Computed values

formula, space group, theory, result
triclinic CoPd2Sb8, P-1, GGA-PBEsol, density 8.209 g/cm³; mean distance to the nearest neighbour 2.586 Å; lattice constant a 5.514 Å; lattice constant b 6.531 Å; lattice constant c 7.462 Å; mean distance from the Pd site to its 7 nearest neighbours 2.780 Å
cubic LiCu3, Pm-3m, GGA-PBEsol, density 7.081 g/cm³; mean distance to the nearest neighbour 2.540 Å; lattice constant a 3.592 Å; mean distance from the Li site to its 12 nearest neighbours 2.540 Å